Calculated properties

According to harmonic transition-state theory on r2SCAN+rVV10//rev-vdW-DF2, the reaction Ni(cyclo[CCHCHCHCH])(Cp)* → Ni(Cp)* + cyclo[CCHCHCHCH]* on Al/Ni-terminated NiAl(110) (remark: the same calculation in rev-vdW-DF2 missed its lab check on barriers; an adsorbate's ring lies on the surface, and has nearly left its metal; the saddle has no imaginary mode on a rigid slab) has a base-10 logarithm of the forward reaction rate constant in s⁻¹ at 200 °C of 7.0, a base-10 logarithm of the forward reaction rate constant in s⁻¹ at 300 °C of 8.0 and a base-10 logarithm of the forward reaction rate constant in s⁻¹ at 400 °C of 8.7.
According to rev-vdW-DF2, the surface reaction CH3CH2I* → C2H5* + I* on the (111) face of iridium at an initial methylcyclopentadienyl (MeCp) coverage of 1.9 nm⁻² (1.61 nm² cell) (remark: not checked against measurements) has an energy of reaction with all species adsorbed separately of -1.20 eV.
According to PBEsol on HSE06 geometries, Zr_La in hexagonal La2O3 (charge 0, spin 1/2, about Cs symmetry, nucleus: La with 7 O at 2.37 to 2.78 Å, 3.53 Å from the atom with the most spin, mean of 2 alike) (remark: hardly checked against measurements for such a metal; this charge is never the stable one; the isotropic part lacks core polarization) has a ¹³⁹La Fermi contact hyperfine coupling of -5.08 MHz and a b(¹³⁹La) (A∥ = a_iso + 2b) of 1.37 MHz.
According to r2SCAN-D4/SMD//B3LYP-D4, the aqueous cleavage of the Ga-N bond of GaF2(H2O)-NHGa(OH)2(H2O) (a cluster model of GaN) by F⁻ (3 further explicit waters, etchant at 1 mol/L, a path on which the metal first binds the new group) (remark: this method missed its lab check; the metal has fewer neighbors than in many solids, so may react far more easily than its film; the metal may hold too few waters; ωB97M-V's barriers on metals are below measured ones; forms with a further bridge, which can be much lower, were left out) has a free energy of activation ΔG_act (25 °C, max. rise from reactants or any prior minimum) of 59.2 kJ/mol and a log10 of the per-bond transition state theory rate in s⁻¹ at 25 °C in 1 M etchant of 2.4.
At the ωB97M-V/SMD//B3LYP-D4 level, the aqueous oxidation of the Si-Ge bond of SiH3-GeH3 (a cluster model of SiGe) by H2O2 with NH3 (3 further explicit waters, etchant at 1 mol/L, its parts already together, multistep oxidation) (remark: this method missed its lab check) shows a G(reactant complex) − G(separated reactants) at 25 °C of 27.2 kJ/mol, a G(TS1) − G(separated reactants) for Si–O formation at 25 °C of 57.1 kJ/mol, a ΔG of the adduct intermediate with respect to the separate reactants at 25 °C of 53.6 kJ/mol, a ΔG(TS2) vs. separated reactants (Ge–O forming, Si–Ge and O–O breaking, H transfer, 25 °C) of 82.3 kJ/mol and a Gibbs free energy change from the separated reactants to the product complex at 25 °C of -394.6 kJ/mol.
According to r2SCAN+rVV10 on rescaled r2SCAN geometries, interstitial H in WSi2 (I4/mmm) (most stable site, H next to 2 Si and 2 W, H taken from H2 gas) (remark: not checked against measurements) has a solution energy E_sol excluding zero-point energy of 1.43 eV and an E_sol incl. r2SCAN ZPE of 1.51 eV.
At the RPBE//r2SCAN+rVV10 level, the removal of one surface atom as Ni(g) on initially bare NiSi(010) surface (Pnma, shortest axis b) at an adsorbed S coverage of 10.6 nm⁻² (1.13 nm² cell) (remark: not checked against measurements; a rebuilt layer, which a real surface needn't reach; an upper bound; the starting surface has a lower form) shows a removal energy at the easiest site found, with any ligands taken from the surface of 4.90 eV.
According to binary-encounter-Bethe (BEB) theory on Hartree-Fock orbitals with an ωB97M-V threshold, gaseous VCl3(NiPr2) (name: trichloro(diisopropylamido)vanadium) (remark: not checked against measurements; its ionization threshold is unsure) has an electron-impact total ionization cross section (TICS) at 10 eV of 0.235 Å², an electron-impact total ionization cross section (TICS) at 12 eV of 0.685 Å², an electron-impact total ionization cross section (TICS) at 15 eV of 3.12 Å², an electron-impact total ionization cross section (TICS) at 20 eV of 9.21 Å², an electron-impact total ionization cross section (TICS) at 30 eV of 18.4 Å² and an electron-impact total ionization cross section (TICS) at 50 eV of 26.5 Å².
At the HSE06 level, Be_i in Si (charge +1, spin 1/2, about D3d symmetry, nucleus: Si with 4 Si at 2.35 to 2.36 Å, 5.25 Å from the atom with the most spin, mean of 6 alike) (remark: the isotropic part lacks core polarization) shows an isotropic part of the ²⁹Si hyperfine tensor of -9.02 MHz and a ²⁹Si dipolar hyperfine coupling T (A∥ = a_iso + 2T) of -0.31 MHz.
At the HSE06 level, the Mg_Al–La_Al center in α-Al2O3 (No. 167) (in its lowest form at each charge) (remark: not checked against measurements) shows a lowest principal value of the elastic dipole tensor for q = -1, E_F = E_VBM (positive = expansive) of 17.7 eV, an intermediate principal value of the elastic dipole tensor (positive = expansive) for charge state -1, Fermi level at the VBM of 43.9 eV and a maximum principal elastic dipole, charge -1, E_F − E_VBM = 0 (positive for expansion) of 46.1 eV.
According to r2SCAN, W substituting for Al at the coincidence interface of Al-terminated θ-CuAl2(001) with Ti(0001) (one solute atom per 1.08 nm², matched at 3:15 surface cells, rotated by 15°, Ti strained by 0.1% and -3.6%) (remark: not checked against measurements; an idealized interface, with no sites tried inside the Ti; the partner has distorted; the host has moments that may be an artifact; the interface was relaxed in a higher electronic state; the conductor would break within itself first; the fracture surfaces are metastable) has an E_seg^FS, substitutional solute from bulk CuAl2 to the CuAl2 fracture surface (negative = bound) of 0.15 eV.
At the PBEsol level, atomic Cu_ads on the (100) face of cubic TiN (No. 225) (unreconstructed, with the step along [010], on the vicinal (501) surface with terraces 10.5 Å wide, one Cu per 8.4 Å of step, with Cu at the step, bonded to 1 N of the terrace, 1 Ti of the step's edge and 1 Ti of the terrace) shows a Δz above the unrelaxed step-edge atoms of 2.09 Å, a lateral offset from the unrelaxed step edge toward the lower terrace of -1.82 Å and a nearest Cu–N separation of 2.21 Å.
According to r2SCAN+rVV10, layered hexagonal (held flat) AlN with Nd on 4.17% of the cation sites (stress-free, one quasi-random Al46Nd2N48 cell) has a volume per cation site of 20.22 Å³ and a c-to-a ratio of 1.272.
According to LAK on r2SCAN geometries, an H atom (neighbours In at 1.83 Å (which has 4 O), In at 2.11 Å (4 O), In at 2.37 Å (6 O); nearest O at 2.43 and 2.54 Å) at an O vacancy holding one H (charge -1; as H on metal; the missing O was bonded to 2 In and 1 Ga; nearest metals Ga at 1.7 Å, In at 1.8 Å, In at 2.2 Å, Ga at 3.1 Å and Ga at 3.4 Å) in amorphous In-Ga-Zn oxide (In:Ga:Zn = 3:2:1) (remark: such values missed their lab check, which had only other elements; a learned potential made the glass; it may ionize in a larger cell; metals trap two of the electrons, and in HSE06 such forms are almost never as stable as charge +1) has a ²H quadrupole coupling constant C_Q of 0.048 MHz and a η (EFG) of 0.26.
At the r2SCAN+rVV10 level, the short-circuited RuO2(100)/Pca2_1-ZrO2(001)/RuO2(100) heterostructure with each electrode terminated by its O plane (8 cation planes thick, rutile RuO2 strained to fit the film, abrupt single-domain model, polarization counted from cubic fluorite, polarized from bottom to top, with one O moved from the film's outermost layer into the electrode at the top interface, one per 80 Å², neutral cell, planes counted from the interface that the polarization points away from) (remark: not checked against measurements; an electrode reconstructed; the film's middle turned into the tetragonal phase) shows a mean net Bader charge on the cations of cation layer 1 of 2.66 e, a mean net Bader charge on the cations of cation layer 2 of 2.68 e, a mean net Bader charge on the cations of cation layer 3 of 2.68 e, a mean net Bader charge on the cations of cation layer 4 of 2.68 e, a mean net Bader charge on the cations of cation layer 5 of 2.68 e and a mean net Bader charge on the cations of cation layer 6 of 2.68 e.
According to r2SCAN+rVV10, the reaction OH* + H2S → SH* + H2O (surface group's replacement) on hydroxylated In2O3 (bixbyite) (111), 3.4 bridging OH/nm^2 (1.78 nm² cell) (remark: the product isn't quite the equation's) has a formed In-S bond length in the final state (FS) of 2.73 Å.